First-principles data

GGA-PBEsol run on Zr₅Ru(100) slab [C2/m, #12], t_film = 10.2 Å finished: workfunction = 3.51 eV
SOGGA run on PrNi₂Ge₂ [I4/mmm, #139], substitutional La impurity at the Pr site, substituted fraction x = 1/5 finished: spin polarisation of the electronic states near the Fermi level = 51.93 %, total magnetization of the cell = 8.05 μ_B, maximum site-projected spin moment = 1.860 μ_B
r²SCAN run on Ge₉C [R3m, #160] finished: density of states within about 0.2 eV of the Fermi energy = 0.064 states/eV per atom
r²SCAN run on URuGa5 [P4/mmm], Au substituting for Ru, 25% Au (remark: not the ground state; doubtful: the cells may be in different spin or electronic states, so their differences needn't come from the stated change) finished: total magnetization of the cell = 0.190 μ_B
PET-OMat-S (machine-learned potential) run on Ti₂Fe₃As₂ [R3m, #160] finished: shear modulus (VRH average) = 92.41 GPa, Young's modulus (Voigt–Reuss–Hill average) = 236.8 GPa, second-order elastic constant C11 = 314.2 GPa, second-order elastic constant C12 = 118.8 GPa, second-order elastic constant C13 = 118.6 GPa, second-order elastic constant C33 = 283.7 GPa
MACE-MPA-0 (machine-learned potential) run on AuCu₂GaTe₄ [I4̄2m, #121], neutral Au self-interstitial, relative to the pure elements, supercell of 32 atoms finished: formation energy E_f = 0.26 eV
HISS run on GaBNP, sheet finished: EA = 3.57 eV
rev-vdW-DF2 run on HfTaSi(100) slab [P4/nmm, #129], t_film = 11.3 Å (remark: doubtful: it includes the strain energy of another functional's geometry) finished: E_surf = 2.68 J/m2